Calculated properties

monoclinic HfZrTiSiO8 (space group P2), -1% isotropic strain within the (100) plane; r²SCAN; strain-induced change in total energy 1.952 meV/atom; mean in-plane stress σ∥ (positive = tensile) -2.416 GPa